First-principles data

crystal & space group & case & method & remark & formation energy [eV] \\
\hline
Pd4Nb & No. 87 & V_Nb^{×} center, 40-atom cell, Nb-rich & r²SCAN & - & 3.1 \\
Ba3OS2 & No. 164 & V_O^{×} center, 24-atom cell, from the pure elements & r²SCAN & - & 5.8 \\
AgPdSr2 & No. 11 & O_i^{×} center, 32-atom cell, from the pure elements & HSE & doubtful: it includes the strain energy of another functional's geometry & -3.8 \\
ordered In0.2Ga0.8As0.2Sb0.8 & No. 8 & Cu_i^{×} center, 30-atom cell, from the pure elements & N12 & doubtful: it includes the strain energy of another functional's geometry & 1.0 \\
Sc3Y5 & No. 99 & Y_i^{×} center, 32-atom cell, Y-rich & MACE-MPA-0 (machine-learned potential) & - & 1.6 \\
platinum ditelluride (PtTe2) & No. 205 & Te_i^{×} center, 24-atom cell, Pt-rich & r²SCAN & doubtful & 4.3 \\
Mg2SiTe4 & No. 121 & V_Mg^{×} center, 56-atom cell, from the pure elements & GGA-PBEsol & - & 3.3 \\
ordered Ge2.5Si4.5C & No. 6 & Si_Ge^{×} center (next to 2 Ge and 2 Si), 32-atom cell, from the pure elements & GGA-PBEsol & - & -0.1 \\
Pd2Ge & I4/mmm & neutral Pd vacancy, 24-atom cell, Pd-rich & PET-MAD-S 1.6 (machine-learned potential) & doubtful: it relaxed to a cell whose proportions differ from the given one's by over 8% & 1.4 \\
IrNaS2 & No. 166 & Na_Ir^{×} center, 28-atom cell, from the pure elements & HSE & doubtful: it includes the strain energy of another functional's geometry & 1.4 \\
Al8AgCuRh2 & No. 2 & Cu_Al^{×} center (site 2 of 4), 24-atom cell, from the pure elements & HSE & doubtful: it includes the strain energy of another functional's geometry & -0.4 \\
ordered Hf0.375Zr0.375Ti0.25N & No. 8 & V_N^{×} center (next to 4 Hf, 1 Ti and 1 Zr), 48-atom cell, from the pure elements & r2SCAN+SOC & - & 3.6 \\
AlTi2N & No. 160 & V_Ti^{×} center (site 1 of 2), 28-atom cell, from the pure elements & optB88-vdW & doubtful: it includes the strain energy of another functional's geometry & 3.5 \\
Ti5Te8 & No. 12 & Ti_i^{×} center, 26-atom cell, Te-rich & GGA-PBEsol & - & 1.2 \\
ZnNi4O8 & No. 166 & V_O^{×} center (3-fold site), 26-atom cell, from the pure elements & GGA-PBEsol & not the ground state; doubtful: the cell isn't fully relaxed & 1.8 \\
Al2TiLa3O9 & No. 65 & V_O^{×} center (site 2 of 4), 30-atom cell, from the pure elements & r²SCAN & - & 6.2 \\